Computed values

Q: What does rev-vdW-DF2 give for AgCu19 (space group P-1)?
A: The density of states within about 0.4 eV of the Fermi energy is 0.293 states/eV per atom.

Task: estimate the DFT (r2SCAN) result for Na substituting for Ca (next to 5 Ca, 8 Mg and 1 Sc) in Ca3Mg4Sc (space group P4/mmm) (1 in 12).
Answer: density of states within about 0.4 eV of the Fermi energy 0.813 states/eV per atom

Q: What does rev-vdW-DF2 give for neutral Te on the Ti site in hexagonal TiMoTe4 (space group No. 187) (24-atom host supercell)?
A: The density of states within about 0.4 eV of the Fermi energy is 0.395 states/eV per atom.

Task: estimate the HSE12s result for tetragonal Ga2InTe4 (space group No. 82).
Answer: density of states within about 0.4 eV of the Fermi energy 0.449 states/eV per atom

Q: What does WC give for Sn substituting for In in MnAu5In (space group P4/mmm) (1 in 4)?
A: The density of states within about 0.4 eV of the Fermi energy is 0.439 states/eV per atom, the spin polarization near the Fermi level is -26.82 %, the total magnetization of the cell is 17.71 μ_B and the largest single-site spin moment (m_max) is 4.018 μ_B.

Q: What does DFT-PBEsol give for a substitutional Pt impurity at the Pd site in tetragonal PdNdSb2 (space group No. 129) (25% Pt-doped)?
A: The density of states within about 0.4 eV of the Fermi energy is 1.887 states/eV per atom, the spin polarization near the Fermi level is 68.24 % and the largest single-site spin moment (m_max) is 3.253 μ_B.

Q: What does DFT-PBEsol give for monoclinic AuPd (space group No. 12)?
A: The density of states within about 0.4 eV of the Fermi energy is 0.968 states/eV per atom.

Task: estimate the DFT-PBEsol result for MoSi2-type AlCr2.
Answer: density of states within about 0.4 eV of the Fermi energy 0.781 states/eV per atom

Task: estimate the WC result for monoclinic PdTi5 (space group No. 10).
Answer: density of states within about 0.4 eV of the Fermi energy 1.453 states/eV per atom

Q: What does DFT (LDA) give for monoclinic Sb2AsTe2 (space group No. 12)?
A: The density of states within about 0.4 eV of the Fermi energy is 0.264 states/eV per atom.

Q: What does r2SCAN+SOC give for a substitutional Al impurity at the Ga site (next to 12 Ga) in cubic Ga7Ag (space group No. 225) (substituted fraction x = 1/28)?
A: The density of states within about 0.4 eV of the Fermi energy is 0.364 states/eV per atom.

Task: estimate the DFT-PBEsol result for a substitutional Ga impurity at the Si site (site 2 of 3) in hexagonal Fe6YSi6 (space group No. 191) (substituted fraction x = 1/18).
Answer: density of states within about 0.4 eV of the Fermi energy 0.775 states/eV per atom, spin polarization near the Fermi level -47.95 %, total magnetization of the cell 20.48 μ_B and largest single-site spin moment (m_max) 1.280 μ_B

Q: What does r2SCAN+rVV10 give for tetragonal Sn4Co (space group No. 142)?
A: The density of states within about 0.4 eV of the Fermi energy is 0.409 states/eV per atom.

Task: estimate the AM05 result for D0c AlPt3.
Answer: density of states within about 0.4 eV of the Fermi energy 0.514 states/eV per atom

Task: estimate the r2SCAN+SOC result for a substitutional Au impurity at the Cu site in orthorhombic Al3Cu2NiScY2 (space group No. 38) (substituted fraction x = 1/8).
Answer: density of states within about 0.4 eV of the Fermi energy 0.595 states/eV per atom

Task: estimate the r2SCAN+SOC result for a substitutional Sr impurity at the Rh site in hexagonal Rh3W (space group No. 194) (16.7% Sr-doped).
Answer: density of states within about 0.4 eV of the Fermi energy 0.651 states/eV per atom